Relaxed structures from a DFT study of randomly placed Rh atoms on W sites in W (Im-3m); 3.0 per 100 lattice sites

They can include metastable forms, forms that only their symmetry keeps from distorting, and reference structures, such as a clean host or a free molecule. Many lattices were held, and may come from another functional. Learned potentials proposed many of the starting structures, and made any amorphous part.

A periodic cell (6 Rh and 194 W atoms), relaxed in PBEsol with the lattice free:
200
Lattice="-3.1386 -6.278 -12.5598 3.1383 -12.5574 6.2805 -14.1347 -1.5712 4.7135" pbc="T T T"
W -4.725 -7.846 -10.985
W -6.293 -9.42 -9.422
W -3.138 -9.419 -9.419
W -6.282 -6.283 -9.42
W -3.138 -6.28 -9.42
W -1.572 -10.988 -7.858
W -10.986 -7.832 -7.884
W -4.708 -7.846 -7.855
W -1.566 -14.127 -7.848
W -7.848 -10.991 -7.808
W -4.713 -10.988 -7.842
W -7.857 -7.852 -7.849
W -14.147 -7.821 -7.836
W -4.712 -4.709 -7.848
W -6.286 -15.7 -6.275
W -3.144 -15.699 -6.277
W -12.566 -12.55 -6.283
W -9.432 -12.577 -6.291
W -6.268 -12.574 -6.292
W -3.14 -12.556 -6.28
W -15.7 -9.424 -6.283
W -12.556 -9.403 -6.31
W -9.441 -9.399 -6.301
W -6.266 -9.405 -6.292
W -3.139 -9.419 -6.278
W -9.419 -6.276 -6.271
W -6.281 -6.279 -6.278
W -3.139 -6.277 -6.277
W -12.556 -6.244 -6.277
W -7.858 -17.289 -4.721
W -4.721 -17.271 -4.708
W -1.571 -17.266 -4.709
W -14.135 -14.126 -4.706
W -10.992 -14.125 -4.712
W -7.855 -14.105 -4.712
W -4.715 -14.126 -4.706
W -1.559 -14.126 -4.709
W -14.121 -10.988 -4.707
W -10.955 -10.988 -4.709
Rh -7.869 -10.989 -4.714
W -4.752 -10.989 -4.694
W -1.581 -10.99 -4.71
W -14.13 -7.851 -4.711
W -10.996 -7.852 -4.723
W -7.858 -7.885 -4.711
W -4.717 -7.853 -4.708
W -1.576 -7.855 -4.712
W -7.854 -4.707 -4.708
W -4.712 -4.709 -4.71
W -1.566 -4.71 -4.707
W -9.436 -18.866 -3.12
W -6.265 -18.831 -3.111
W -12.556 -15.701 -3.134
W -9.417 -15.711 -3.099
W -6.285 -15.698 -3.135
W -3.144 -15.698 -3.14
W -0.001 -15.695 -3.138
W -12.568 -12.553 -3.146
W -9.437 -12.578 -3.118
W -6.265 -12.564 -3.13
W -3.143 -12.557 -3.14
W 0 -12.559 -3.14
W -15.701 -9.421 -3.138
W -12.56 -9.418 -3.15
W -9.434 -9.405 -3.125
W -6.264 -9.406 -3.123
W -3.14 -9.419 -3.139
W -15.706 -6.284 -3.133
W -12.56 -6.278 -3.128
W -9.416 -6.283 -3.133
W -6.28 -6.278 -3.137
W -3.141 -6.279 -3.139
W -6.286 -3.139 -3.137
W -3.142 -3.14 -3.137
W -14.137 -17.267 -1.565
W -11.008 -17.276 -1.578
W -7.839 -17.288 -1.59
W -4.707 -17.262 -1.561
W -14.136 -14.128 -1.564
W -11.015 -14.115 -1.58
W -7.84 -14.11 -1.591
W -4.708 -14.131 -1.556
W -1.564 -14.132 -1.575
W -14.131 -10.989 -1.565
W -10.99 -10.985 -1.568
W -7.854 -10.982 -1.605
W -1.576 -10.987 -1.566
W -14.135 -7.848 -1.567
W -11.002 -7.843 -1.567
W -7.862 -7.842 -1.575
W -4.711 -7.846 -1.562
W -1.562 -7.839 -1.572
W -14.134 -4.708 -1.568
W -10.996 -4.71 -1.576
W -7.856 -4.705 -1.568
W -4.698 -4.714 -1.569
W -1.527 -4.706 -1.569
W -1.556 -1.574 -1.568
W -4.718 -10.989 -1.529
W -12.564 -18.832 0.007
W -12.525 -15.697 0.001
Rh -9.41 -15.682 -0.009
W -6.321 -15.698 0.004
W -3.154 -15.696 0.004
W -0.003 -15.696 0.002
W -12.561 -12.559 0.004
W -9.421 -12.594 0.006
W -6.301 -12.578 -0.016
W -3.125 -12.571 -0.012
W 0.003 -12.56 0.002
W -12.562 -9.419 0.002
W -9.416 -9.437 0.001
W -6.296 -9.404 -0.01
W -3.127 -9.403 -0.015
W 0 -9.421 0.003
W -12.568 -6.284 0.034
W -9.42 -6.279 0.007
W -6.281 -6.281 0.001
W -3.144 -6.276 0.001
W -0.017 -6.295 0.014
W -6.271 -3.169 -0.008
W -9.425 -3.144 0.031
W -3.147 -3.14 0.003
W -0.012 -3.122 0.012
W 0.001 -0.001 0.001
W -10.993 -4.705 1.511
Rh -7.812 -1.51 1.53
W -11.007 -17.279 1.586
W -7.84 -17.282 1.583
W -11.009 -14.113 1.589
W -7.833 -14.106 1.593
W -4.714 -14.091 1.585
W -1.577 -14.125 1.572
W 1.567 -14.121 1.567
W -14.13 -10.991 1.574
W -10.98 -10.987 1.571
W -7.816 -10.983 1.559
Rh -4.719 -10.996 1.571
W -1.612 -10.988 1.57
W 1.556 -10.987 1.572
W -14.151 -7.863 1.558
W -10.977 -7.86 1.558
W -4.716 -7.886 1.575
W -1.579 -7.856 1.574
W -7.854 -7.837 1.568
W -14.146 -4.692 1.557
W -7.846 -4.681 1.559
W -4.718 -4.718 1.587
W -1.575 -4.71 1.57
W -4.752 -1.574 1.574
W -12.557 -15.694 3.139
W -9.418 -15.695 3.106
W -9.422 -12.555 3.14
W 0.003 -12.558 3.144
W -12.568 -12.54 3.148
W -12.56 -9.377 3.143
W -9.426 -9.407 3.143
W 0.001 -9.419 3.141
Rh -12.566 -6.28 3.144
W -6.298 -6.274 3.137
W -3.15 -6.275 3.14
W -0.004 -6.278 3.141
W -9.46 -6.243 3.144
W -12.524 -3.181 3.14
W -6.281 -15.696 3.152
W -6.291 -12.569 3.161
W -3.123 -12.573 3.162
W -6.296 -9.4 3.161
W -3.127 -9.404 3.157
Rh -9.452 -3.189 3.206
W -6.315 -3.157 3.152
W -10.991 -14.128 4.717
W -7.858 -14.134 4.724
W -4.717 -14.128 4.746
W -1.573 -14.133 4.723
W -10.995 -10.989 4.71
W -7.86 -10.986 4.701
W -4.717 -10.992 4.676
W -1.57 -10.984 4.704
W 1.572 -10.991 4.709
W -10.981 -7.857 4.724
W -4.717 -7.852 4.71
W -7.864 -7.849 4.706
W -1.565 -7.848 4.712
W -7.82 -4.728 4.729
W -10.993 -4.709 4.754
W -9.417 -15.697 6.273
W -9.431 -12.557 6.281
W -0.003 -12.562 6.282
W -6.314 -12.543 6.272
W -3.128 -12.545 6.272
W -12.564 -9.422 6.282
W -9.415 -9.422 6.289
W -6.28 -9.421 6.297
W -12.573 -6.289 6.253
W -7.824 -14.12 7.846
W -10.981 -14.128 7.857
W -10.995 -10.989 7.854
W -7.85 -10.99 7.855
W -9.422 -12.58 9.416

A periodic cell (6 Rh and 194 W atoms), relaxed in PBEsol with the lattice free:
200
Lattice="0.0022 -6.2736 -12.5576 -12.5647 -6.2764 3.1429 -6.2863 12.5611 -6.2847" pbc="T T T"
W -6.286 6.287 -18.805
W -7.869 4.704 -17.285
W -15.712 0.012 -15.697
W -12.575 0.016 -15.692
W -6.292 0.042 -15.712
W -9.421 3.147 -15.697
W -12.566 3.154 -15.701
W -6.282 3.186 -15.701
Rh -6.282 6.289 -15.69
W -17.265 -1.572 -14.139
W -14.132 -1.562 -14.132
W -10.974 -1.558 -14.129
W -7.812 -1.565 -14.132
Rh -4.736 -1.568 -14.136
W -4.714 1.54 -14.129
W -17.261 1.593 -14.144
W -14.136 1.579 -14.128
W -10.99 1.577 -14.13
W -7.853 1.574 -14.118
W -10.998 4.715 -14.133
W -7.871 4.696 -14.115
W -4.701 4.689 -14.117
W -9.42 -6.264 -12.557
W -15.708 -3.128 -12.556
W -12.566 -3.132 -12.557
W -3.135 -3.143 -12.552
W -15.748 0.008 -12.559
W -12.585 0.013 -12.561
W -9.428 0.003 -12.56
W -15.711 3.146 -12.563
W -12.568 3.145 -12.561
W -6.28 3.149 -12.56
W -9.421 6.284 -12.563
W -6.281 6.286 -12.602
W -6.287 9.42 -12.565
W -6.307 -3.153 -12.538
W -9.425 -3.13 -12.537
W -6.295 0.027 -12.547
W -3.125 0.022 -12.544
W -9.428 3.139 -12.54
W -14.171 -7.84 -10.986
W -11.006 -7.84 -10.983
W -7.856 -7.845 -10.985
W -4.711 -7.842 -10.986
W -14.139 -4.704 -11.003
W -11.013 -4.712 -11.002
W -7.844 -4.717 -10.998
W -4.712 -4.701 -10.991
W -1.579 -4.693 -11
W -14.135 -1.563 -10.988
W -11.008 -1.553 -11.007
W -4.703 -1.571 -11.035
W -7.83 -1.534 -11.004
W -17.257 1.595 -10.972
W -14.132 1.576 -10.977
W -10.989 1.582 -10.984
W -4.72 1.571 -10.987
W -14.14 4.715 -10.992
W -10.999 4.721 -10.997
W -7.859 4.716 -10.986
W -4.713 4.713 -11
W -7.855 7.852 -10.99
W -7.86 1.586 -10.947
W -12.565 -9.41 -9.413
W -9.417 -9.395 -9.424
W -12.561 -6.268 -9.418
W -6.27 -6.268 -9.419
W -3.1 -6.274 -9.418
W -9.418 -6.231 -9.42
W -15.688 -3.136 -9.414
W -12.529 -3.133 -9.417
Rh -9.403 -3.137 -9.417
W -6.325 -3.129 -9.414
W -3.154 -3.137 -9.418
W -9.457 -0.053 -9.44
W -15.707 0.009 -9.421
W -12.569 0.003 -9.419
W -6.273 -0.009 -9.43
W -3.146 0.004 -9.418
W -12.561 3.138 -9.419
W -9.436 3.147 -9.39
W -3.144 3.143 -9.42
W -15.705 3.151 -9.414
W -6.27 3.172 -9.432
W -12.573 6.29 -9.425
W -9.422 6.276 -9.417
W -6.281 6.286 -9.436
W -6.286 9.423 -9.422
W -4.712 -4.704 -7.851
W -4.715 -1.562 -7.867
W -1.57 -1.562 -7.854
Rh -7.829 1.533 -7.904
W -10.965 1.565 -7.863
W -4.751 1.577 -7.851
W -17.288 4.721 -7.857
W -14.139 4.712 -7.85
W -11.003 4.73 -7.887
W -7.844 4.683 -7.862
W -7.844 7.841 -7.853
W -10.993 7.854 -7.852
W -14.132 -7.841 -7.85
W -10.992 -7.841 -7.848
W -7.854 -7.842 -7.847
W -14.134 -4.696 -7.846
W -11.007 -4.715 -7.836
W -7.837 -4.713 -7.829
W -1.582 -4.69 -7.833
W -14.136 -1.557 -7.845
W -11.004 -1.547 -7.835
W -7.838 -1.503 -7.83
W -17.276 1.578 -7.845
W -14.126 1.579 -7.81
W -4.715 4.714 -7.837
W -12.568 -9.452 -6.275
W -12.572 -6.287 -6.272
W -9.423 -6.269 -6.281
W -6.275 -6.279 -6.275
W -12.562 -3.135 -6.281
W -9.42 -3.124 -6.319
W -6.287 -3.131 -6.282
W -3.146 -3.131 -6.278
W -15.723 -0.008 -6.294
W -12.551 0.001 -6.291
W -9.436 0.033 -6.265
W -3.144 0.005 -6.28
W -3.156 3.143 -6.283
W -15.713 3.161 -6.296
W -12.502 3.164 -6.302
W -6.313 3.152 -6.27
W -9.425 6.245 -6.279
W -15.708 6.286 -6.279
W -12.564 6.281 -6.28
W -6.287 6.277 -6.288
W -9.43 9.405 -6.287
W -6.285 9.42 -6.281
W -6.267 -0.002 -6.247
Rh -9.46 3.188 -6.219
W -10.992 -7.842 -4.709
W -14.148 -4.689 -4.709
W -10.995 -4.703 -4.711
W -7.853 -4.704 -4.711
W -4.709 -4.705 -4.708
W -10.998 -1.569 -4.709
W -7.858 -1.563 -4.712
W -4.707 -1.573 -4.707
W -1.57 -1.569 -4.712
W -14.137 -1.527 -4.71
W -11.052 1.544 -4.695
W -17.243 1.573 -4.707
Rh -14.137 1.586 -4.713
W -7.858 1.557 -4.748
W -4.719 1.575 -4.713
W -17.277 4.71 -4.713
W -14.134 4.672 -4.716
W -11.011 4.724 -4.699
W -7.821 4.726 -4.695
W -4.715 4.709 -4.666
W -14.139 7.839 -4.712
W -4.712 7.847 -4.713
W -10.996 7.85 -4.713
W -7.859 7.854 -4.718
W -9.427 -3.134 -3.156
W -9.423 3.143 -3.164
W -6.301 3.124 -3.164
W -3.129 3.127 -3.16
W -12.566 -6.275 -3.136
W -9.424 -6.272 -3.137
W -12.57 -3.136 -3.142
W -6.285 -3.137 -3.14
W -3.142 -3.141 -3.134
W -15.721 -0.013 -3.126
W -12.557 -0.015 -3.122
W -9.421 0.01 -3.146
W -6.278 0.001 -3.137
W -3.14 0.003 -3.138
W -15.718 3.155 -3.13
W -12.542 3.16 -3.129
W -9.425 6.277 -3.146
W -14.131 -4.709 -1.575
W -10.993 -4.705 -1.569
W -7.853 -4.705 -1.565
W -14.137 -1.565 -1.568
W -10.986 -1.571 -1.561
W -7.854 -1.564 -1.569
W -4.712 -1.558 -1.568
W -1.57 -1.571 -1.569
W -14.13 1.581 -1.611
W -10.993 1.573 -1.572
W -7.856 1.575 -1.586
W -4.717 1.607 -1.573
W -1.575 1.573 -1.57
W -12.565 -6.274 0.018
W -12.567 -3.136 0.002
W -9.423 -3.133 -0.002
W -6.281 -3.139 0.001
W -15.694 0.02 -0.011
W -12.57 -0.003 -0.005
W -6.278 -0.004 -0.004
W -3.139 -0.002 0.003
W -10.995 -4.709 1.573

A periodic cell (6 Rh and 194 W atoms), relaxed in PBEsol with the lattice free:
200
Lattice="0.0006 12.5606 6.2815 -0.0014 6.2793 -12.5607 -15.6936 0.0001 -0.0017" pbc="T T T"
W -7.847 7.848 -10.988
W -4.708 7.849 -10.99
W -14.125 7.852 -10.988
W -10.985 7.851 -10.99
W -1.573 7.864 -10.988
W -3.138 6.236 -9.424
W -12.562 6.285 -9.428
W -9.419 6.272 -9.421
W -6.27 6.268 -9.429
W -0.007 6.276 -9.421
W -12.556 9.423 -9.422
W -9.418 9.419 -9.426
W -6.279 9.416 -9.423
W -3.14 9.406 -9.437
W -0.003 9.42 -9.423
W -15.68 12.549 -9.407
W -3.158 12.544 -9.403
W -6.282 12.558 -9.409
W -14.128 4.707 -7.852
W -11.002 4.72 -7.875
W -7.831 4.711 -7.867
W -4.71 7.844 -7.851
W -7.848 10.987 -7.851
W -10.984 14.134 -7.854
W -4.705 14.128 -7.854
W -1.575 14.131 -7.892
W -4.72 4.715 -7.841
W -1.559 4.723 -7.832
W -14.124 7.849 -7.85
W -10.984 7.848 -7.847
W -7.849 7.843 -7.85
W -1.572 7.85 -7.849
W -14.121 10.985 -7.845
W -10.983 10.993 -7.846
W -4.712 10.981 -7.846
W -1.574 10.992 -7.85
W -14.132 14.125 -7.847
W -7.84 14.123 -7.843
W -15.689 3.14 -6.282
W -12.515 3.141 -6.28
W -6.312 3.139 -6.28
W -3.143 3.144 -6.273
W -9.421 6.233 -6.281
W -15.683 6.291 -6.281
W -12.55 6.277 -6.281
W -6.29 6.286 -6.282
W -3.139 6.275 -6.282
W -12.553 9.42 -6.282
W -9.423 9.4 -6.29
W -6.279 9.42 -6.281
W -3.135 9.414 -6.288
W -0.001 9.423 -6.28
W -12.553 12.561 -6.281
W -9.416 12.557 -6.278
W -3.142 12.563 -6.278
W 0 12.556 -6.285
W -12.556 15.699 -6.28
W -9.422 15.703 -6.269
W -6.276 15.694 -6.276
W -0.002 15.698 -6.28
Rh -9.451 3.171 -6.248
W -6.282 12.552 -6.248
W -3.133 15.706 -6.249
W -14.128 4.703 -4.715
W -11.009 4.719 -4.689
W -7.829 4.717 -4.697
W -4.72 4.719 -4.73
W -1.559 4.719 -4.726
W -14.126 7.849 -4.711
W -10.985 7.847 -4.71
W -7.846 7.845 -4.713
W -4.709 7.844 -4.71
W -1.574 7.845 -4.696
W -14.126 10.992 -4.707
W -10.986 10.991 -4.695
W -7.866 10.969 -4.728
W -4.687 10.974 -4.727
W -1.569 10.99 -4.708
W -14.125 14.132 -4.709
W -10.984 14.131 -4.709
W -7.858 14.145 -4.714
W -4.71 14.129 -4.741
W -1.56 14.113 -4.738
W -14.124 17.269 -4.709
W -10.985 17.272 -4.726
W -7.849 17.268 -4.711
W -4.725 17.279 -4.724
W -1.554 17.288 -4.73
W -9.409 3.144 -3.184
W -12.564 3.141 -3.144
W -6.242 3.145 -3.145
W -0.04 3.142 -3.142
Rh -3.131 3.155 -3.142
W -3.139 6.246 -3.141
W -12.561 6.286 -3.134
W -9.418 6.28 -3.142
W -6.27 6.298 -3.132
W -0.004 6.278 -3.139
W -12.553 9.422 -3.139
W -9.413 9.424 -3.14
W -3.142 9.423 -3.14
W -0.002 9.421 -3.138
W -6.277 9.459 -3.14
Rh -6.293 12.507 -3.146
W -12.55 12.555 -3.144
W -9.379 12.558 -3.141
W -3.177 12.597 -3.137
W -0.017 12.563 -3.139
W -12.563 15.699 -3.139
W -9.405 15.697 -3.1
W -6.238 15.66 -3.138
Rh -3.109 15.72 -3.139
W -0.044 15.697 -3.138
W -14.13 1.577 -1.567
W -10.983 1.569 -1.57
W -7.843 1.577 -1.569
W -4.72 1.555 -1.559
W -1.558 1.556 -1.557
W -14.119 4.702 -1.579
W -10.985 4.709 -1.569
W -7.849 4.708 -1.573
W -4.727 4.717 -1.562
W -14.133 7.844 -1.575
W -7.84 7.844 -1.576
W -10.984 7.85 -1.569
W -4.705 7.851 -1.569
W -14.117 10.999 -1.574
W -4.696 10.986 -1.56
W -1.569 10.989 -1.567
W -14.13 14.14 -1.576
W -10.993 14.113 -1.588
W -7.835 14.138 -1.576
W -1.566 14.114 -1.555
W -1.55 4.728 -1.548
W -1.574 7.849 -1.535
W -10.984 10.992 -1.529
W -7.873 10.973 -1.543
W -4.708 14.136 -1.531
W -15.683 0 -0.003
W -12.551 0 -0.002
W -9.419 0 -0.003
W -12.553 3.142 -0.003
W -9.416 3.143 -0.018
W -6.275 3.141 -0.004
W -3.14 3.137 -0.036
W -0.003 3.142 0.001
W -15.676 6.275 -0.009
W -12.553 6.282 0.004
W -9.418 6.282 0
W -6.284 6.287 0.011
W -3.159 6.262 -0.018
W -15.682 9.435 -0.012
W -12.57 9.41 -0.013
W -9.406 9.412 -0.008
W -6.277 9.423 0.001
W -3.15 9.434 -0.006
W -6.285 12.55 -0.036
W -15.686 12.552 -0.002
W -12.562 12.58 -0.012
W -9.396 12.638 -0.02
W -3.142 12.565 0.002
Rh -10.964 10.993 1.545
W -14.126 4.716 1.569
W -10.985 4.725 1.572
W -7.846 4.711 1.57
W -4.706 4.71 1.571
W -1.571 4.749 1.573
Rh -1.58 7.838 1.565
W -14.159 7.854 1.568
W -10.992 7.89 1.566
W -7.837 7.852 1.569
W -4.669 7.851 1.571
W -14.09 10.99 1.567
W -7.885 10.99 1.571
W -4.716 10.99 1.571
W -1.562 10.951 1.572
W -14.127 14.128 1.566
W -11.005 14.071 1.59
W -7.828 14.114 1.576
W -4.717 14.119 1.556
W -1.556 14.101 1.554
W -12.55 6.286 3.137
W -9.419 6.283 3.141
W -12.565 9.413 3.147
W -6.278 9.421 3.141
W -6.27 12.557 3.132
W -3.136 12.603 3.138
W -0.005 12.562 3.14
W -15.681 9.435 3.153
W -9.401 9.409 3.155
W -3.152 9.45 3.168
W -12.57 12.569 3.158
W -9.402 12.581 3.152
W -14.115 10.996 4.713
W -10.98 10.992 4.673
W -7.849 10.989 4.707
W -4.713 10.995 4.712
W -1.569 10.99 4.706
W -6.287 12.557 6.277
W -3.136 12.56 6.278
